Relaxed structures from a DFT study of the reaction Sn* + 2 GaCl3(g) → [2 Ga in Sn's place, with 2 Cl adsorbed]* + SnCl4(g) at a top Sn atom (originally bonded to 5 O) on bare rutile SnO2(110)

They can include metastable forms and reference structures, such as a clean host or a free molecule. Learned potentials proposed many of the starting structures, and made any amorphous part.

A slab (Cl2Ga2O96Sn47), relaxed in r2SCAN+rVV10 with the first 72 atoms held:
147
Lattice="11.7086 0 0 4.0184 10.9974 0 0 0 32.5" pbc="T T F"
O 7.163 0.916 6
O 9.784 2.749 6
O 12.405 4.582 6
O 3.318 6.415 6
O 5.939 8.248 6
O 8.56 10.081 6
Sn 5.852 0 7.164
Sn 8.473 1.833 7.164
Sn 11.095 3.666 7.164
Sn 13.716 5.498 7.164
Sn 4.628 7.331 7.164
Sn 7.25 9.164 7.164
O 9.682 0.104 7.285
O 4.644 1.728 7.286
O 12.303 1.937 7.285
O 7.265 3.561 7.286
O 3.216 3.77 7.285
O 9.886 5.394 7.286
O 5.837 5.603 7.285
O 12.507 7.226 7.286
O 8.458 7.436 7.285
O 3.42 9.059 7.286
O 11.079 9.269 7.285
O 6.041 10.892 7.286
Sn 11.706 0 7.57
Sn 2.619 1.833 7.57
Sn 5.24 3.666 7.57
Sn 7.861 5.498 7.57
Sn 10.482 7.331 7.57
Sn 13.104 9.164 7.57
O 7.163 0.916 8.616
O 9.784 2.749 8.616
O 12.405 4.582 8.616
O 3.318 6.415 8.616
O 5.939 8.248 8.616
O 8.56 10.08 8.616
O 11.706 0 9.556
O 2.619 1.833 9.556
O 5.24 3.666 9.556
O 7.861 5.499 9.556
O 10.482 7.332 9.556
O 13.103 9.165 9.556
Sn 7.163 0.916 10.634
Sn 9.784 2.749 10.634
Sn 12.405 4.582 10.634
Sn 3.317 6.415 10.634
Sn 5.939 8.248 10.634
Sn 8.56 10.081 10.634
O 9.226 0.756 10.745
O 5.099 1.077 10.744
O 11.847 2.589 10.745
O 7.72 2.91 10.744
O 2.76 4.421 10.745
O 10.341 4.743 10.744
O 5.381 6.254 10.745
O 12.962 6.576 10.744
O 8.002 8.087 10.745
O 3.875 8.409 10.744
O 10.623 9.92 10.745
O 6.496 10.242 10.744
Sn 1.308 0.916 10.898
Sn 3.929 2.749 10.898
Sn 6.551 4.582 10.898
Sn 9.172 6.415 10.898
Sn 11.793 8.248 10.898
Sn 14.414 10.081 10.898
O 11.706 0 12.166
O 2.619 1.833 12.166
O 5.24 3.666 12.166
O 7.861 5.498 12.166
O 10.482 7.331 12.166
O 13.104 9.164 12.166
O 7.165 0.927 12.716
O 9.81 2.748 12.729
O 12.413 4.567 12.724
O 3.313 6.419 12.735
O 5.922 8.266 12.738
O 8.528 10.09 12.722
Sn 8.477 1.844 13.987
Sn 11.108 3.681 14.029
Sn 13.705 5.499 14.017
Sn 4.627 7.326 14.026
Sn 7.232 9.156 14.034
Sn 9.874 10.995 13.969
O 9.634 0.16 14.119
O 4.69 1.677 14.139
O 7.302 3.508 14.143
O 3.187 3.826 14.125
O 9.921 5.345 14.144
O 5.8 5.654 14.141
O 12.54 7.179 14.144
O 8.413 7.493 14.137
O 11.04 9.328 14.116
Sn 2.638 1.85 14.205
O 12.276 1.978 14.207
O 3.448 9.003 14.15
Sn 13.092 9.163 14.248
O 6.068 10.854 14.202
Sn 15.704 10.986 14.201
Sn 5.245 3.672 14.259
Sn 7.861 5.504 14.257
Sn 10.477 7.335 14.253
O 7.168 0.92 15.333
O 9.776 2.748 15.333
O 8.593 10.084 15.306
O 12.414 4.587 15.35
O 3.318 6.394 15.354
O 5.925 8.22 15.383
O 2.701 1.909 16.243
O 15.609 10.978 16.229
O 5.228 3.673 16.288
O 7.857 5.488 16.274
O 10.459 7.371 16.265
O 13.073 9.191 16.27
Ga 12.392 4.607 17.224
Sn 7.182 0.928 17.321
Sn 1.262 0.988 17.32
Sn 9.82 2.824 17.318
Sn 3.26 6.356 17.345
Sn 8.561 10.081 17.284
O 6.505 10.259 17.276
Sn 5.915 8.277 17.427
O 11.856 2.692 17.48
O 5.111 1.036 17.625
O 7.765 2.861 17.605
O 2.63 4.401 17.647
O 10.453 4.722 17.586
O 5.29 6.308 17.647
O 12.962 6.468 17.555
O 7.962 8.164 17.563
O 3.864 8.362 17.592
O 10.597 10 17.598
O 9.242 0.846 17.652
Sn 3.91 2.766 17.74
Sn 6.529 4.594 17.726
Sn 9.188 6.406 17.716
Sn 11.799 8.213 17.718
Sn 14.381 10.062 17.701
O 0.144 0.084 18.818
O 2.502 1.496 18.889
O 5.217 3.642 18.917
O 7.851 5.504 18.88
O 10.446 7.387 18.891
O 13.101 9.176 18.9
Ga 1.569 0.266 20.035
Cl 6.233 9.063 20.037
Cl 1.286 0.935 22.007

A slab (Cl2Ga2O96Sn47), relaxed in r2SCAN+rVV10 with the first 72 atoms held:
147
Lattice="11.7086 0 0 4.0184 10.9974 0 0 0 32.5" pbc="T T F"
O 7.163 0.916 6
O 9.784 2.749 6
O 12.405 4.582 6
O 3.318 6.415 6
O 5.939 8.248 6
O 8.56 10.081 6
Sn 5.852 0 7.164
Sn 8.473 1.833 7.164
Sn 11.095 3.666 7.164
Sn 13.716 5.498 7.164
Sn 4.628 7.331 7.164
Sn 7.25 9.164 7.164
O 9.682 0.104 7.285
O 4.644 1.728 7.286
O 12.303 1.937 7.285
O 7.265 3.561 7.286
O 3.216 3.77 7.285
O 9.886 5.394 7.286
O 5.837 5.603 7.285
O 12.507 7.226 7.286
O 8.458 7.436 7.285
O 3.42 9.059 7.286
O 11.079 9.269 7.285
O 6.041 10.892 7.286
Sn 11.706 0 7.57
Sn 2.619 1.833 7.57
Sn 5.24 3.666 7.57
Sn 7.861 5.498 7.57
Sn 10.482 7.331 7.57
Sn 13.104 9.164 7.57
O 7.163 0.916 8.616
O 9.784 2.749 8.616
O 12.405 4.582 8.616
O 3.318 6.415 8.616
O 5.939 8.248 8.616
O 8.56 10.08 8.616
O 11.706 0 9.556
O 2.619 1.833 9.556
O 5.24 3.666 9.556
O 7.861 5.499 9.556
O 10.482 7.332 9.556
O 13.103 9.165 9.556
Sn 7.163 0.916 10.634
Sn 9.784 2.749 10.634
Sn 12.405 4.582 10.634
Sn 3.317 6.415 10.634
Sn 5.939 8.248 10.634
Sn 8.56 10.081 10.634
O 9.226 0.756 10.745
O 5.099 1.077 10.744
O 11.847 2.589 10.745
O 7.72 2.91 10.744
O 2.76 4.421 10.745
O 10.341 4.743 10.744
O 5.381 6.254 10.745
O 12.962 6.576 10.744
O 8.002 8.087 10.745
O 3.875 8.409 10.744
O 10.623 9.92 10.745
O 6.496 10.242 10.744
Sn 1.308 0.916 10.898
Sn 3.929 2.749 10.898
Sn 6.551 4.582 10.898
Sn 9.172 6.415 10.898
Sn 11.793 8.248 10.898
Sn 14.414 10.081 10.898
O 11.706 0 12.166
O 2.619 1.833 12.166
O 5.24 3.666 12.166
O 7.861 5.498 12.166
O 10.482 7.331 12.166
O 13.104 9.164 12.166
O 7.134 0.928 12.721
O 9.795 2.766 12.72
O 12.419 4.572 12.725
O 3.313 6.392 12.728
O 5.944 8.258 12.731
O 8.546 10.102 12.74
Sn 8.484 1.836 13.964
Sn 11.103 3.68 14.021
Sn 13.702 5.495 14.028
Sn 4.622 7.336 13.983
Sn 7.255 9.164 14.031
Sn 9.858 10.992 14.034
O 9.645 0.159 14.121
O 12.258 1.985 14.123
O 7.307 3.513 14.146
O 9.917 5.345 14.148
O 5.802 5.665 14.12
O 12.543 7.178 14.143
O 8.417 7.49 14.136
O 3.456 9.006 14.138
O 11.038 9.329 14.137
O 6.071 10.831 14.143
O 4.675 1.692 14.202
Sn 2.599 1.82 14.201
Sn 5.258 3.684 14.205
O 3.191 3.812 14.207
Sn 15.715 10.994 14.248
Sn 7.864 5.508 14.26
Sn 10.481 7.337 14.258
Sn 13.099 9.167 14.251
O 7.204 0.922 15.3
O 9.782 2.745 15.333
O 12.401 4.58 15.349
O 3.327 6.424 15.332
O 5.93 8.223 15.353
O 8.553 10.058 15.389
O 2.532 1.776 16.223
O 11.685 0.006 16.27
O 5.296 3.782 16.251
O 7.829 5.519 16.29
O 10.453 7.362 16.27
O 13.111 9.166 16.268
Ga 12.383 4.605 17.222
Sn 7.18 0.935 17.276
O 5.127 1.107 17.28
Sn 3.872 2.813 17.32
Sn 9.855 2.791 17.324
Sn 3.234 6.408 17.319
Sn 5.929 8.226 17.342
Sn 8.56 10.117 17.436
O 2.67 4.454 17.481
O 9.211 0.852 17.599
O 11.892 2.706 17.597
O 7.756 2.873 17.619
O 10.432 4.712 17.555
O 12.939 6.458 17.584
O 7.933 8.143 17.646
O 3.91 8.342 17.601
O 10.613 10.015 17.562
O 6.499 10.214 17.602
Sn 1.264 0.932 17.699
Sn 6.56 4.574 17.745
O 5.282 6.248 17.706
Sn 9.184 6.398 17.724
Sn 11.791 8.225 17.715
Sn 14.406 10.088 17.72
O 2.788 1.894 18.824
O 11.702 0.03 18.9
O 5.119 3.349 18.884
O 7.853 5.469 18.917
O 10.424 7.401 18.89
O 13.114 9.146 18.878
Ga 4.205 2.095 20.033
Cl 8.883 10.894 20.039
Cl 3.968 2.779 22.005

A slab (Cl2Ga2O96Sn47), relaxed in r2SCAN+rVV10 with the first 72 atoms held:
147
Lattice="11.7086 0 0 4.0184 10.9974 0 0 0 32.5" pbc="T T F"
O 7.163 0.916 6
O 9.784 2.749 6
O 12.405 4.582 6
O 3.318 6.415 6
O 5.939 8.248 6
O 8.56 10.081 6
Sn 5.852 0 7.164
Sn 8.473 1.833 7.164
Sn 11.095 3.666 7.164
Sn 13.716 5.498 7.164
Sn 4.628 7.331 7.164
Sn 7.25 9.164 7.164
O 9.682 0.104 7.285
O 4.644 1.728 7.286
O 12.303 1.937 7.285
O 7.265 3.561 7.286
O 3.216 3.77 7.285
O 9.886 5.394 7.286
O 5.837 5.603 7.285
O 12.507 7.226 7.286
O 8.458 7.436 7.285
O 3.42 9.059 7.286
O 11.079 9.269 7.285
O 6.041 10.892 7.286
Sn 11.706 0 7.57
Sn 2.619 1.833 7.57
Sn 5.24 3.666 7.57
Sn 7.861 5.498 7.57
Sn 10.482 7.331 7.57
Sn 13.104 9.164 7.57
O 7.163 0.916 8.616
O 9.784 2.749 8.616
O 12.405 4.582 8.616
O 3.318 6.415 8.616
O 5.939 8.248 8.616
O 8.56 10.08 8.616
O 11.706 0 9.556
O 2.619 1.833 9.556
O 5.24 3.666 9.556
O 7.861 5.499 9.556
O 10.482 7.332 9.556
O 13.103 9.165 9.556
Sn 7.163 0.916 10.634
Sn 9.784 2.749 10.634
Sn 12.405 4.582 10.634
Sn 3.317 6.415 10.634
Sn 5.939 8.248 10.634
Sn 8.56 10.081 10.634
O 9.226 0.756 10.745
O 5.099 1.077 10.744
O 11.847 2.589 10.745
O 7.72 2.91 10.744
O 2.76 4.421 10.745
O 10.341 4.743 10.744
O 5.381 6.254 10.745
O 12.962 6.576 10.744
O 8.002 8.087 10.745
O 3.875 8.409 10.744
O 10.623 9.92 10.745
O 6.496 10.242 10.744
Sn 1.308 0.916 10.898
Sn 3.929 2.749 10.898
Sn 6.551 4.582 10.898
Sn 9.172 6.415 10.898
Sn 11.793 8.248 10.898
Sn 14.414 10.081 10.898
O 11.706 0 12.166
O 2.619 1.833 12.166
O 5.24 3.666 12.166
O 7.861 5.498 12.166
O 10.482 7.331 12.166
O 13.104 9.164 12.166
O 7.158 0.933 12.722
O 9.783 2.768 12.728
O 12.407 4.573 12.717
O 3.338 6.398 12.726
O 5.949 8.224 12.739
O 8.551 10.068 12.732
Sn 8.482 1.833 13.992
Sn 11.114 3.67 14.022
Sn 13.7 5.493 13.998
Sn 4.634 7.332 14.03
Sn 7.238 9.162 14.032
Sn 9.87 10.988 13.987
O 9.643 0.16 14.139
O 4.682 1.663 14.116
O 12.27 1.985 14.148
O 9.93 5.345 14.122
O 12.541 7.179 14.124
O 8.424 7.495 14.145
O 3.46 9.006 14.14
O 11.041 9.328 14.135
O 6.078 10.837 14.137
O 7.297 3.513 14.199
Sn 5.225 3.644 14.205
O 3.18 3.814 14.153
Sn 7.883 5.509 14.2
O 5.81 5.635 14.21
Sn 2.616 1.823 14.261
Sn 10.491 7.335 14.25
Sn 13.107 9.163 14.251
Sn 4.017 10.993 14.256
O 7.162 0.914 15.329
O 9.787 2.746 15.332
O 3.281 6.421 15.302
O 12.405 4.586 15.351
O 5.938 8.268 15.384
O 8.562 10.103 15.358
O 5.206 3.527 16.25
O 7.972 5.516 16.227
O 11.705 0.008 16.275
O 2.672 1.777 16.285
O 10.48 7.357 16.266
O 13.094 9.18 16.268
Ga 12.403 4.583 17.229
Sn 7.197 0.899 17.312
Sn 9.87 2.768 17.318
Sn 6.579 4.549 17.321
O 5.331 6.223 17.269
Sn 3.253 6.372 17.282
Sn 8.553 10.091 17.348
Sn 5.926 8.196 17.43
O 7.776 2.871 17.522
O 9.213 0.838 17.641
O 11.885 2.715 17.555
O 2.701 4.444 17.574
O 10.4 4.705 17.607
O 12.945 6.438 17.553
O 7.982 8.103 17.591
O 3.88 8.299 17.57
O 10.58 9.972 17.599
O 6.543 10.17 17.649
Sn 1.314 0.948 17.726
O 5.18 1.08 17.702
Sn 3.894 2.779 17.737
Sn 9.23 6.414 17.702
Sn 11.817 8.201 17.718
Sn 14.43 10.066 17.716
O 7.706 5.425 18.821
O 0.013 0.001 18.88
O 2.672 1.812 18.927
O 5.362 3.991 18.89
O 10.453 7.36 18.911
O 13.103 9.157 18.878
Ga 6.29 5.225 20.043
Cl 5.618 7.417 20.039
Cl 6.571 4.533 22.007

A slab (Cl2Ga2O96Sn47), relaxed in r2SCAN+rVV10 with the first 72 atoms held:
147
Lattice="11.7086 0 0 4.0184 10.9974 0 0 0 32.5" pbc="T T F"
O 7.163 0.916 6
O 9.784 2.749 6
O 12.405 4.582 6
O 3.318 6.415 6
O 5.939 8.248 6
O 8.56 10.081 6
Sn 5.852 0 7.164
Sn 8.473 1.833 7.164
Sn 11.095 3.666 7.164
Sn 13.716 5.498 7.164
Sn 4.628 7.331 7.164
Sn 7.25 9.164 7.164
O 9.682 0.104 7.285
O 4.644 1.728 7.286
O 12.303 1.937 7.285
O 7.265 3.561 7.286
O 3.216 3.77 7.285
O 9.886 5.394 7.286
O 5.837 5.603 7.285
O 12.507 7.226 7.286
O 8.458 7.436 7.285
O 3.42 9.059 7.286
O 11.079 9.269 7.285
O 6.041 10.892 7.286
Sn 11.706 0 7.57
Sn 2.619 1.833 7.57
Sn 5.24 3.666 7.57
Sn 7.861 5.498 7.57
Sn 10.482 7.331 7.57
Sn 13.104 9.164 7.57
O 7.163 0.916 8.616
O 9.784 2.749 8.616
O 12.405 4.582 8.616
O 3.318 6.415 8.616
O 5.939 8.248 8.616
O 8.56 10.08 8.616
O 11.706 0 9.556
O 2.619 1.833 9.556
O 5.24 3.666 9.556
O 7.861 5.499 9.556
O 10.482 7.332 9.556
O 13.103 9.165 9.556
Sn 7.163 0.916 10.634
Sn 9.784 2.749 10.634
Sn 12.405 4.582 10.634
Sn 3.317 6.415 10.634
Sn 5.939 8.248 10.634
Sn 8.56 10.081 10.634
O 9.226 0.756 10.745
O 5.099 1.077 10.744
O 11.847 2.589 10.745
O 7.72 2.91 10.744
O 2.76 4.421 10.745
O 10.341 4.743 10.744
O 5.381 6.254 10.745
O 12.962 6.576 10.744
O 8.002 8.087 10.745
O 3.875 8.409 10.744
O 10.623 9.92 10.745
O 6.496 10.242 10.744
Sn 1.308 0.916 10.898
Sn 3.929 2.749 10.898
Sn 6.551 4.582 10.898
Sn 9.172 6.415 10.898
Sn 11.793 8.248 10.898
Sn 14.414 10.081 10.898
O 11.706 0 12.166
O 2.619 1.833 12.166
O 5.24 3.666 12.166
O 7.861 5.498 12.166
O 10.482 7.331 12.166
O 13.104 9.164 12.166
O 7.181 0.899 12.739
O 9.793 2.725 12.726
O 12.412 4.578 12.717
O 3.3 6.422 12.728
O 5.925 8.259 12.722
O 8.575 10.085 12.732
Sn 5.858 0.009 14.031
Sn 8.471 1.828 14.03
Sn 11.105 3.679 13.999
Sn 13.705 5.482 14.022
Sn 4.625 7.323 13.992
Sn 7.258 9.162 13.987
O 4.683 1.674 14.138
O 7.302 3.505 14.141
O 3.181 3.817 14.148
O 9.919 5.346 14.124
O 5.798 5.659 14.138
O 12.538 7.168 14.122
O 8.416 7.492 14.135
O 11.035 9.321 14.145
O 6.089 10.835 14.116
Sn 0.023 0.007 14.205
O 9.662 0.141 14.21
O 12.274 1.986 14.153
O 3.454 9.013 14.199
Sn 13.086 9.148 14.2
Sn 2.629 1.832 14.261
Sn 5.244 3.664 14.256
Sn 7.861 5.494 14.251
Sn 10.476 7.324 14.25
O 9.791 2.786 15.303
O 3.319 6.411 15.332
O 5.941 8.248 15.329
O 7.144 0.924 15.384
O 12.401 4.584 15.351
O 8.538 10.087 15.357
O 13.049 9.067 16.226
O 2.654 1.764 16.285
O 5.233 3.67 16.274
O 7.85 5.513 16.269
O 10.46 7.343 16.267
O 4.158 10.982 16.25
Ga 12.405 4.585 17.229
O 9.272 0.792 17.27
Sn 9.846 2.796 17.283
Sn 3.27 6.341 17.317
Sn 5.943 8.21 17.312
Sn 14.435 10.043 17.321
Sn 8.551 10.091 17.348
Sn 7.215 0.911 17.428
O 3.892 8.343 17.522
O 5.149 1.009 17.647
O 11.846 2.652 17.574
O 7.821 2.868 17.57
O 2.628 4.43 17.554
O 10.477 4.712 17.553
O 5.309 6.296 17.642
O 12.978 6.508 17.608
O 7.969 8.146 17.599
O 10.616 9.946 17.592
Sn 1.292 0.96 17.738
Sn 3.897 2.754 17.725
Sn 6.559 4.562 17.716
Sn 9.208 6.377 17.719
Sn 11.774 8.194 17.702
O 6.465 10.166 17.703
O 13.226 9.284 18.819
O 2.62 1.776 18.928
O 5.234 3.651 18.88
O 7.869 5.496 18.878
O 10.465 7.37 18.912
O 15.377 10.995 18.89
Cl 8.061 0.934 20.045
Ga 13.9 10.545 20.044
Cl 14.446 10.026 22.006

A slab (Cl2Ga2O96Sn47), relaxed in r2SCAN+rVV10 with the first 72 atoms held:
147
Lattice="11.7086 0 0 4.0184 10.9974 0 0 0 32.5" pbc="T T F"
O 7.163 0.916 6
O 9.784 2.749 6
O 12.405 4.582 6
O 3.318 6.415 6
O 5.939 8.248 6
O 8.56 10.081 6
Sn 5.852 0 7.164
Sn 8.473 1.833 7.164
Sn 11.095 3.666 7.164
Sn 13.716 5.498 7.164
Sn 4.628 7.331 7.164
Sn 7.25 9.164 7.164
O 9.682 0.104 7.285
O 4.644 1.728 7.286
O 12.303 1.937 7.285
O 7.265 3.561 7.286
O 3.216 3.77 7.285
O 9.886 5.394 7.286
O 5.837 5.603 7.285
O 12.507 7.226 7.286
O 8.458 7.436 7.285
O 3.42 9.059 7.286
O 11.079 9.269 7.285
O 6.041 10.892 7.286
Sn 11.706 0 7.57
Sn 2.619 1.833 7.57
Sn 5.24 3.666 7.57
Sn 7.861 5.498 7.57
Sn 10.482 7.331 7.57
Sn 13.104 9.164 7.57
O 7.163 0.916 8.616
O 9.784 2.749 8.616
O 12.405 4.582 8.616
O 3.318 6.415 8.616
O 5.939 8.248 8.616
O 8.56 10.08 8.616
O 11.706 0 9.556
O 2.619 1.833 9.556
O 5.24 3.666 9.556
O 7.861 5.499 9.556
O 10.482 7.332 9.556
O 13.103 9.165 9.556
Sn 7.163 0.916 10.634
Sn 9.784 2.749 10.634
Sn 12.405 4.582 10.634
Sn 3.317 6.415 10.634
Sn 5.939 8.248 10.634
Sn 8.56 10.081 10.634
O 9.226 0.756 10.745
O 5.099 1.077 10.744
O 11.847 2.589 10.745
O 7.72 2.91 10.744
O 2.76 4.421 10.745
O 10.341 4.743 10.744
O 5.381 6.254 10.745
O 12.962 6.576 10.744
O 8.002 8.087 10.745
O 3.875 8.409 10.744
O 10.623 9.92 10.745
O 6.496 10.242 10.744
Sn 1.308 0.916 10.898
Sn 3.929 2.749 10.898
Sn 6.551 4.582 10.898
Sn 9.172 6.415 10.898
Sn 11.793 8.248 10.898
Sn 14.414 10.081 10.898
O 11.706 0 12.166
O 2.619 1.833 12.166
O 5.24 3.666 12.166
O 7.861 5.498 12.166
O 10.482 7.331 12.166
O 13.104 9.164 12.166
O 7.148 0.916 12.72
O 9.81 2.75 12.723
O 12.408 4.567 12.719
O 3.313 6.423 12.725
O 5.933 8.275 12.744
O 8.533 10.093 12.746
Sn 8.473 1.84 13.967
Sn 11.104 3.682 14.024
Sn 13.703 5.497 14.002
Sn 4.628 7.333 14.013
Sn 9.862 10.993 14.018
O 9.64 0.162 14.108
O 4.689 1.678 14.148
O 7.3 3.507 14.136
O 3.182 3.823 14.113
O 9.92 5.344 14.143
O 5.8 5.661 14.135
O 12.543 7.182 14.143
O 8.416 7.49 14.143
Sn 7.248 9.16 14.058
O 11.036 9.329 14.129
Sn 2.637 1.845 14.197
O 12.272 1.981 14.205
O 3.449 9.006 14.153
O 6.068 10.85 14.21
Sn 15.707 10.986 14.196
Sn 5.242 3.677 14.252
Sn 7.86 5.502 14.255
Sn 10.479 7.335 14.257
Sn 13.091 9.169 14.252
O 7.201 0.915 15.325
O 9.773 2.747 15.326
O 12.41 4.588 15.344
O 3.316 6.381 15.326
O 5.923 8.237 15.384
O 8.57 10.085 15.39
O 11.602 0.012 16.228
O 2.67 1.892 16.223
O 5.222 3.685 16.274
O 7.85 5.478 16.271
O 10.47 7.38 16.267
O 13.085 9.212 16.274
Ga 12.371 4.648 17.213
Sn 7.218 0.922 17.308
Sn 1.18 1.115 17.32
Sn 9.78 2.868 17.307
Sn 3.245 6.328 17.312
Sn 5.909 8.178 17.408
Sn 8.626 10.056 17.418
O 5.16 1.058 17.483
O 11.805 2.764 17.525
O 7.945 8.132 17.528
O 3.853 8.325 17.47
O 6.494 10.226 17.529
O 7.758 2.861 17.608
O 2.619 4.386 17.615
O 10.431 4.76 17.563
O 5.265 6.248 17.619
O 12.955 6.47 17.557
O 10.665 10.008 17.613
O 9.284 0.863 17.671
Sn 3.928 2.743 17.707
Sn 6.525 4.578 17.725
Sn 9.179 6.424 17.712
Sn 11.822 8.226 17.719
Sn 14.432 10.051 17.708
O 0.285 0.01 18.823
O 2.515 1.546 18.833
O 5.217 3.617 18.907
O 7.848 5.498 18.873
O 10.438 7.423 18.882
O 13.16 9.152 18.904
Ga 6.165 10.709 19.407
Cl 5.688 8.539 20.018
Cl 8.37 10.371 20.011
